- Sc3Ni4Si4 [Immm], r2SCAN structure, axes a < b < c: DFT-PBEsol mean Fermi velocity 3.24 ×10⁵ m/s
- C11b Hf₂Cu, crystal structure from r2SCAN: DFT-PBEsol mean Fermi velocity 4.67 ×10⁵ m/s
- Li₂PdH₂ [I4/mmm], crystal structure from r2SCAN: LAK mean Fermi velocity 7.51 ×10⁵ m/s
- Hf₂PdH₂ [I4/mmm], crystal structure from r2SCAN: DFT (r2SCAN) mean Fermi velocity 4.45 ×10⁵ m/s
- Ti3O [P-31c], r2SCAN structure: DFT (r2SCAN) mean Fermi velocity 1.68 ×10⁵ m/s
- rutile-type IrO₂, crystal structure from r2SCAN: DFT-PBEsol mean Fermi velocity 3.72 ×10⁵ m/s
- CaBe₂Ge₂ [P4/nmm], crystal structure from r2SCAN: r2SCAN + SOC mean Fermi velocity 12.4 ×10⁵ m/s
- La₂Al₃Ge₄ [Cmce], r2SCAN cell and atomic positions, with b > c > a: r2SCAN + SOC mean Fermi velocity 6.14 ×10⁵ m/s
- CsCl-type LaAg [Pm-3m], r2SCAN structure: LAK (remark: the lattice has imaginary phonons at 295 K in one or more functionals) mean Fermi velocity 6.12 ×10⁵ m/s
- Y₂Ni₁₂As₇ [P6̄], crystal structure from r2SCAN: r2SCAN + SOC mean Fermi velocity 2.19 ×10⁵ m/s
- W₂NiP₃ [C2/m], structure optimized with r2SCAN, axes chosen so that a > c > b: r2SCAN + SOC mean Fermi velocity 3.40 ×10⁵ m/s
- InMo6S8 [R-3], r2SCAN structure: r2SCAN + SOC mean Fermi velocity 2.21 ×10⁵ m/s